First-principles data

Compound  Symmetry  Method  Result
cubic Sc6Zn2ON  Fm-3m, no. 225  r2SCAN  average Bader volume of Sc 12.3 Å3; average Bader volume of Zn 33.3 Å3; average Bader volume of O 12.1 Å3; average Bader volume of N 14.0 Å3
tetragonal Rb4CuZn3F12  I4/mmm, no. 139  r²SCAN+U  average Bader volume of Rb 21.4 Å3; average Bader volume of Cu 8.8 Å3; average Bader volume of Zn 8.6 Å3; average Bader volume of F 13.1 Å3